First-principles data

| formula | symmetry | case | theory | remark | ¹⁷O quadrupole coupling constant [MHz] | Voronoi atomic spin population ρ [electrons] |
|---|---|---|---|---|---|---|
| monoclinic hafnium(IV) oxide | No. 14 | Ca_Hf center, charge -1, spin 1/2, about C1 symmetry, nucleus: O with 3 Hf at 2.04 to 2.16 Å, 2.65 Å from the atom with the most spin | r2SCAN on HSE06 geometries | this charge is never the stable one | -1.64 | 0.098 |